First-principles data

Task: estimate the r2SCAN result for interstitial Pd in C (space group Fd-3m) (remark: the spin is unsure; a lower state may be missing).
Answer: no. of unpaired electrons for defect charge 0 0.0, no. of unpaired electrons for defect charge -1 1 and m$_{loc}$(Pd), q = -1, PAW-sphere projection 0.23 μ_B

Q: What does r²SCAN+rVV10 give for interstitial Zn in hexagonal BN (remark: the spin is unsure; a lower state may be missing)?
A: The no. of unpaired electrons for defect charge +2 is 0.0, the no. of unpaired electrons for defect charge +1 is 1, the no. of unpaired electrons for defect charge 0 is 0.0, the no. of unpaired electrons for defect charge -1 is 1, the m$_{loc}$(Zn), q = +1, PAW-sphere projection is 0.39 μ_B and the m$_{loc}$(Zn), q = -1, PAW-sphere projection is 0.14 μ_B.

Task: estimate the r²SCAN+rVV10 result for a Ge dopant on a P site in InP.
Answer: no. of unpaired electrons for defect charge 0 1, no. of unpaired electrons for defect charge -1 0.0 and m$_{loc}$(Ge), q = 0, PAW-sphere projection 0.13 μ_B

Task: estimate the r²SCAN+rVV10 result for interstitial W in ordered In$_{0.75}$Al$_{0.25}$As (space group P-43m) (alloy with an ordered atomic arrangement) (remark: the spin is unsure; a lower state may be missing).
Answer: no. of unpaired electrons for defect charge +3 3, no. of unpaired electrons for defect charge +1 3, no. of unpaired electrons for defect charge 0 0.0, m$_{loc}$(W), q = +3, PAW-sphere projection 2.27 μ_B and m$_{loc}$(W), q = +1, PAW-sphere projection 2.02 μ_B

Task: estimate the r2SCAN result for La on Zr's site in HfZrO4 (space group P-1) (an ordered alloy).
Answer: no. of unpaired electrons for defect charge +1 0.0, no. of unpaired electrons for defect charge 0 1 and no. of unpaired electrons for defect charge -1 0.0

Task: estimate the r2SCAN result for a La dopant on a Zr site in ZrO$_{2}$ (space group Pca2$_{1}$).
Answer: no. of unpaired electrons for defect charge +1 0.0, no. of unpaired electrons for defect charge 0 1 and no. of unpaired electrons for defect charge -1 0.0

Q: What does r2SCAN give for interstitial Ru in zinc-blende Ge$_{0.5}$Si$_{0.5}$ (remark: the spin is unsure; a lower state may be missing)?
A: The no. of unpaired electrons for defect charge +1 is 1, the no. of unpaired electrons for defect charge 0 is 2, the m$_{loc}$(Ru), q = +1, PAW-sphere projection is 0.83 μ_B and the m$_{loc}$(Ru), q = 0, PAW-sphere projection is 1.23 μ_B.

Q: What does r2SCAN give for a Ge dopant on a Ti site in rutile TiO$_{2}$?
A: The no. of unpaired electrons for defect charge +1 is 1 and the no. of unpaired electrons for defect charge 0 is 0.0.

Q: What does r2SCAN give for a C dopant on an Al site in ordered Ga$_{0.125}$Al$_{0.875}$N (space group Cm) (alloy with ordered site occupancy, 4b crystallographic site with 4 adjacent nitrogen atoms, 1.89 Å away on average)?
A: The no. of unpaired electrons for defect charge +1 is 0.0, the no. of unpaired electrons for defect charge 0 is 1, the no. of unpaired electrons for defect charge -1 is 0.0 and the m$_{loc}$(C), q = 0, PAW-sphere projection is 0.45 μ_B.

Task: estimate the r2SCAN result for Au on Si's site in beta-Si3N4 (space group P63/m) (remark: the spin is unsure).
Answer: no. of unpaired electrons for defect charge -2 1, no. of unpaired electrons for defect charge -3 0.0 and m$_{loc}$(Au), q = -2, PAW-sphere projection 0.38 μ_B

Q: What does r2SCAN give for a F dopant on a C site in 4H-SiC (space group P6$_{3}$mc) (2b site, CN = 4 (Si), d$_{avg}$ = 1.88 Å)?
A: The no. of unpaired electrons for defect charge +3 is 0.0, the no. of unpaired electrons for defect charge +2 is 1, the no. of unpaired electrons for defect charge +1 is 0.0, the no. of unpaired electrons for defect charge 0 is 1, the no. of unpaired electrons for defect charge -1 is 0.0 and the m$_{loc}$(F), q = +2, PAW-sphere projection is 0.04 μ_B.

Task: estimate the r2SCAN result for a substitutional Ba impurity in Ge.
Answer: no. of unpaired electrons for defect charge 0 0.0, no. of unpaired electrons for defect charge -1 1, no. of unpaired electrons for defect charge -2 0.0 and m$_{loc}$(Ba), q = -1, PAW-sphere projection 0.01 μ_B

Task: estimate the r²SCAN+rVV10 result for a Cl dopant on a S site in 3R-MoS$_{2}$ (3a site, CN = 3 (Mo), d$_{avg}$ = 2.40 Å) (remark: the spin is unsure).
Answer: no. of unpaired electrons for defect charge +1 0.0, no. of unpaired electrons for defect charge 0 1 and m$_{loc}$(Cl), q = 0, PAW-sphere projection 0.05 μ_B

Q: What does r2SCAN give for a B dopant on an O site in sinoite (Si$_{2}$ON$_{2}$) (remark: the spin is unsure)?
A: The no. of unpaired electrons for defect charge +3 is 0.0, the no. of unpaired electrons for defect charge +1 is 0.0, the no. of unpaired electrons for defect charge 0 is 1, the no. of unpaired electrons for defect charge -1 is 2, the no. of unpaired electrons for defect charge -2 is 1 and the m$_{loc}$(B), q = 0, PAW-sphere projection is 0.37 μ_B.

Task: estimate the r2SCAN result for a C dopant on an O site in HfO$_{2}$ (space group Pca2$_{1}$) (substitutional site 4a, first coordination shell 4 × Hf and 3 × O, average site-to-neighbour distance 2.33 Å).
Answer: no. of unpaired electrons for defect charge -1 1 and no. of unpaired electrons for defect charge -2 0.0

Q: What does r2SCAN give for interstitial H in ζ-Nb$_{2}$O$_{5}$ (remark: a lower state may be missing)?
A: The no. of unpaired electrons for defect charge +1 is 0.0 and the no. of unpaired electrons for defect charge 0 is 1.